Relaxed structures from a DFT study of these cases:
- solid Nd(ptac)3(bipy); molecular crystal
- gaseous Nd(ptac)3(bipy)

They can include metastable forms, forms that only their symmetry keeps from distorting, and reference structures, such as a clean host or a free molecule. Many lattices were held, and may come from another functional.

The crystal (NdC34H38N2O6F9), relaxed in rev-vdW-DF2 with the lattice free:
{"group": "P-1", "cell": {"a": 9.435, "b": 12.198, "c": 17.527, "alpha": 99.6, "beta": 103.63, "gamma": 102.03}, "sites": [["C", "2i", 0.0153, 0.2164, 0.1841], ["C", "2i", 0.0213, 0.9263, 0.3377], ["C", "2i", 0.0242, 0.6917, 0.5134], ["C", "2i", 0.0425, 0.3371, 0.908], ["C", "2i", 0.0534, 0.0817, 0.7518], ["C", "2i", 0.0973, 0.8272, 0.3434], ["C", "2i", 0.1027, 0.7393, 0.1076], ["C", "2i", 0.1029, 0.0932, 0.6185], ["C", "2i", 0.1111, 0.3266, 0.4657], ["C", "2i", 0.1145, 0.5822, 0.6083], ["C", "2i", 0.1178, 0.7438, 0.8356], ["C", "2i", 0.1255, 0.3894, 0.4072], ["C", "2i", 0.1306, 0.0454, 0.3752], ["C", "2i", 0.138, 0.6459, 0.5508], ["C", "2i", 0.1545, 0.2186, 0.002], ["C", "2i", 0.1583, 0.2904, 0.2193], ["C", "2i", 0.1689, 0.4289, 0.0505], ["C", "2i", 0.172, 0.3362, 0.9795], ["C", "2i", 0.2292, 0.5274, 0.6477], ["C", "2i", 0.2305, 0.7332, 0.1638], ["C", "2i", 0.2443, 0.8442, 0.3955], ["C", "2i", 0.2739, 0.9451, 0.9175], ["C", "2i", 0.2745, 0.8286, 0.8684], ["C", "2i", 0.2943, 0.2374, 0.2331], ["C", "2i", 0.3011, 0.4275, 0.7458], ["C", "2i", 0.3106, 0.7541, 0.4079], ["C", "2i", 0.3235, 0.37, 0.9601], ["C", "2i", 0.3264, 0.8459, 0.7927], ["C", "2i", 0.3589, 0.5234, 0.6227], ["C", "2i", 0.3809, 0.821, 0.1736], ["C", "2i", 0.383, 0.7744, 0.9205], ["C", "2i", 0.4331, 0.4211, 0.7248], ["C", "2i", 0.4609, 0.4688, 0.6612], ["C", "2i", 0.47, 0.7886, 0.4681], ["F", "2i", 0.2596, 0.1222, 0.2003], ["F", "2i", 0.3609, 0.2528, 0.3139], ["F", "2i", 0.3692, 0.898, 0.1255], ["F", "2i", 0.4018, 0.29, 0.2014], ["F", "2i", 0.4209, 0.1825, 0.5699], ["F", "2i", 0.4405, 0.8833, 0.2512], ["F", "2i", 0.4857, 0.766, 0.1557], ["F", "2i", 0.4907, 0.8803, 0.5297], ["F", "2i", 0.4998, 0.2998, 0.4975], ["H", "2i", 0.0066, 0.1247, 0.169], ["H", "2i", 0.032, 0.9328, 0.2149], ["H", "2i", 0.0413, 0.7405, 0.468], ["H", "2i", 0.0538, 0.0885, 0.5539], ["H", "2i", 0.0579, 0.1967, 0.0267], ["H", "2i", 0.0612, 0.408, 0.066], ["H", "2i", 0.0702, 0.1119, 0.364], ["H", "2i", 0.1164, 0.8046, 0.0727], ["H", "2i", 0.1164, 0.0155, 0.7564], ["H", "2i", 0.1324, 0.1666, 0.7804], ["H", "2i", 0.1412, 0.1494, 0.9496], ["H", "2i", 0.1649, 0.026, 0.6229], ["H", "2i", 0.1763, 0.0589, 0.441], ["H", "2i", 0.1834, 0.5138, 0.035], ["H", "2i", 0.1843, 0.1776, 0.6457], ["H", "2i", 0.2041, 0.2932, 0.4938], ["H", "2i", 0.2067, 0.9916, 0.8812], ["H", "2i", 0.2258, 0.0591, 0.3487], ["H", "2i", 0.2292, 0.4053, 0.3884], ["H", "2i", 0.2303, 0.935, 0.9698], ["H", "2i", 0.244, 0.6589, 0.5347], ["H", "2i", 0.2499, 0.8834, 0.7532], ["H", "2i", 0.2565, 0.2205, 0.0488], ["H", "2i", 0.2616, 0.4348, 0.1041], ["H", "2i", 0.2726, 0.3902, 0.7944], ["H", "2i", 0.3078, 0.9306, 0.4295], ["H", "2i", 0.33, 0.7632, 0.7577], ["H", "2i", 0.3309, 0.3049, 0.9104], ["H", "2i", 0.3395, 0.4537, 0.9433], ["H", "2i", 0.3473, 0.759, 0.9741], ["H", "2i", 0.3799, 0.5613, 0.5731], ["H", "2i", 0.3879, 0.6918, 0.8863], ["H", "2i", 0.3903, 0.0003, 0.9404], ["H", "2i", 0.4165, 0.3761, 0.0135], ["H", "2i", 0.4386, 0.537, 0.358], ["H", "2i", 0.4405, 0.9046, 0.8111], ["H", "2i", 0.4878, 0.6207, 0.243], ["H", "2i", 0.4973, 0.8332, 0.9409], ["N", "2i", 0.0161, 0.4337, 0.3706], ["N", "2i", 0.2004, 0.4779, 0.7078], ["Nd", "2i", 0.0544, 0.5426, 0.255], ["O", "2i", 0.0181, 0.7287, 0.3018], ["O", "2i", 0.0697, 0.4117, 0.867], ["O", "2i", 0.1131, 0.6376, 0.824], ["O", "2i", 0.1968, 0.3999, 0.2438], ["O", "2i", 0.2438, 0.663, 0.2099], ["O", "2i", 0.2599, 0.6467, 0.3766]]}

A free molecule (34 C, 9 F, 38 H, 2 N, 1 Nd and 6 O atoms), relaxed in rev-vdW-DF2:
90
pbc="F F F"
H -3.411 -5.773 -0.23
H -3.776 -0.159 -4.371
H -2.102 -5.459 1.906
H -2.418 1.833 -3.627
H -3.549 -3.892 -1.841
H -3.745 -2.217 -2.988
H 2.324 -4.702 -0.428
H -2.465 2.037 4.201
H 2.953 3.615 1.009
H -0.963 -3.259 2.288
H -1.078 1.631 -1.511
H 3.279 -4.744 -2.471
H 2.364 -4.901 -3.986
H 1.648 -5.473 -2.463
H 3.557 -2.227 -2.925
H 2.115 -1.23 -3.264
H 2.666 -2.447 -4.456
H 0.35 -3.5 -4.458
H -0.191 -2.264 -3.285
H -0.415 -4.001 -2.925
H -2.941 3.05 -0.095
H -3.656 4.55 0.57
H -4.209 2.958 1.158
H -1.339 5.399 1.142
H -0.601 3.897 0.501
H -0.24 4.431 2.163
H -3.707 3.751 3.537
H -3.084 5.294 2.916
H -2.06 4.295 3.972
H 2.485 4.985 -0.85
H 4.08 4.185 -0.76
H 3.455 4.748 -2.323
H 0.531 3.783 -2.099
H 0.832 2.172 -2.819
H 1.623 3.621 -3.5
H 3.854 2.417 -3.257
H 3.047 1.007 -2.505
H 4.391 1.825 -1.661
F 2.866 -5.509 1.673
F 1.263 -4.782 2.987
F 3.241 -3.823 3.026
F -0.995 -0.985 5.636
F -2.962 -1.486 4.796
F -2.665 0.421 5.847
F 3.277 3.785 3.297
F 1.394 3.028 4.139
F 3.215 1.798 4.226
O 1.379 -2.29 1.66
O -1.091 -0.684 2.869
O 1.519 0.889 2.258
O 0.941 -1.746 -1.057
O -1.239 1.547 1.151
O 1.299 1.181 -0.539
C -2.904 -4.831 -0.015
C -3.176 -0.197 -3.46
C -2.181 -4.664 1.164
C -2.428 0.906 -3.054
C -2.979 -3.775 -0.92
C -3.155 -1.353 -2.685
C 1.891 -3.734 -0.195
C -1.987 1.487 3.396
C 2.394 2.688 0.925
C -1.541 -3.444 1.38
C -1.682 0.799 -1.882
C -2.317 -2.575 -0.63
C -2.377 -1.388 -1.52
C 1.821 -3.366 1.149
C -1.666 0.151 3.637
C 2.105 2.003 2.108
C 1.471 -2.884 -1.252
C -1.78 2.126 2.149
C 2.016 2.22 -0.356
N -1.595 -2.433 0.503
N -1.65 -0.315 -1.138
C 2.314 -4.378 2.205
C -2.073 -0.464 4.991
C 2.515 2.659 3.444
C 2.272 -4.683 -2.91
C 2.554 -2.231 -3.382
C 0.26 -3.261 -3.387
C -3.329 3.527 0.817
C -1.029 4.373 1.396
C -2.804 4.258 3.161
C 3.166 4.289 -1.364
C 1.293 3.137 -2.567
C 3.511 1.984 -2.304
C 1.651 -3.295 -2.724
C -2.242 3.574 1.91
C 2.498 2.935 -1.631
Nd 0.118 -0.421 0.811

A free molecule (34 C, 9 F, 38 H, 2 N, 1 Nd and 6 O atoms), relaxed in rev-vdW-DF2:
90
pbc="F F F"
H -4.951 -4.547 0.43
H -4.791 2.188 2.291
H -2.728 -5.538 -0.241
H -2.506 3.26 2.288
H -5.049 -2.159 1.093
H -5.01 -0.176 1.578
H -2.33 -2.355 -4.081
H 3.27 -2.013 3.56
H 4.035 2.378 -0.624
H -0.714 -4.046 -0.243
H -0.551 1.878 1.524
H -3.621 1.185 -1.365
H -4.388 1.876 -2.823
H -2.62 1.999 -2.582
H -4.673 -1.097 -1.876
H -4.501 -1.82 -3.495
H -5.472 -0.341 -3.281
H -4.06 0.858 -5.066
H -3.096 -0.621 -5.292
H -2.285 0.916 -4.903
H 2.945 -0.754 5.382
H 1.384 0.103 5.344
H 2.866 0.965 5.839
H 2.552 2.757 4.135
H 1.008 2.005 3.646
H 2.251 2.354 2.419
H 4.689 1.461 4.117
H 4.44 1.056 2.398
H 4.738 -0.239 3.582
H 3.29 4.464 0.249
H 3.676 4.326 -1.49
H 2.617 5.629 -0.915
H 0.828 4.08 1.033
H -0.398 3.599 -0.179
H 0.302 5.243 -0.212
H 0.905 4.883 -2.652
H 0.243 3.221 -2.588
H 1.92 3.497 -3.138
F -0.309 -5.034 -2.784
F 0.96 -3.965 -4.226
F -1.169 -4.275 -4.656
F 1.382 -4.967 2.714
F 3.397 -4.312 3.296
F 2.963 -4.792 1.199
F 5.842 0.942 -0.439
F 5.204 -0.98 0.407
F 5.319 -0.724 -1.773
O 0.293 -2.39 -2.028
O 1.147 -2.689 1.087
O 2.691 -0.662 -0.69
O -1.423 -0.181 -1.738
O 1.241 0.021 1.893
O 0.838 1.467 -0.695
C -4.044 -3.938 0.417
C -3.908 1.628 1.976
C -2.822 -4.49 0.045
C -2.65 2.225 1.974
C -4.1 -2.596 0.783
C -4.031 0.301 1.574
C -1.716 -1.955 -3.277
C 2.53 -1.742 2.812
C 3.197 1.689 -0.634
C -1.698 -3.664 0.038
C -1.561 1.464 1.551
C -2.928 -1.829 0.755
C -2.889 -0.402 1.167
C -0.572 -2.665 -2.922
C 2.002 -2.764 2.03
C 3.49 0.322 -0.637
C -2.079 -0.714 -2.682
C 2.109 -0.387 2.726
C 1.879 2.201 -0.735
N -1.751 -2.368 0.37
N -1.676 0.192 1.15
C -0.275 -3.984 -3.663
C 2.451 -4.209 2.316
C 4.974 -0.103 -0.611
C -3.497 1.349 -2.446
C -4.563 -0.867 -2.949
C -3.179 0.304 -4.704
C 2.463 0.206 5.148
C 2.092 2.022 3.456
C 4.238 0.728 3.429
C 2.882 4.57 -0.769
C 0.521 4.18 -0.022
C 1.145 3.831 -2.43
C -3.328 0.023 -3.196
C 2.72 0.643 3.693
C 1.634 3.702 -0.971
Nd 0.347 -0.836 -0.195
